DFT results

In on As's site near the interface of HfO2 on In-terminated InAs(001), 8.2 Å into the InAs from interface 1, the upper cation-terminated (001) face of InAs against HfO2, at a site bonded to 4 In by HSE06 (remark: one site in one model; this method missed its lab check) => Et − Ev (+1/0), InAs 0.23 eV, trap depth below the InAs conduction band edge, +1/0 transition 0.02 eV, +1/0 CTL referenced to the VBM of amorphous HfO2 2.79 eV, separation between the amorphous HfO2 conduction-band edge and the +1/0 trap level, EC − Et 2.77 eV
H interstitial near the interface between Al2O3 and In-terminated InAs(001), 2.0 Å into the InAs from interface 2, the lower cation-terminated (001) face of InAs against Al2O3, bonded to 1 As at charge +1, bonded to 1 In at charge -1 by HSE06 (remark: one site in one model; one charge is only metastable; includes a wider rearrangement of the stack; not converged with the cell's size; this method missed its lab check) => Et − Ev (+1/0), InAs 1.56 eV, trap depth below the InAs conduction band edge, +1/0 transition -1.31 eV, +1/0 CTL referenced to the VBM of amorphous Al2O3 3.38 eV, separation between the amorphous Al2O3 conduction-band edge and the +1/0 trap level, EC − Et 2.06 eV, Et − Ev (+1/-1), InAs 1.01 eV, trap depth below the InAs conduction band edge, +1/-1 transition -0.76 eV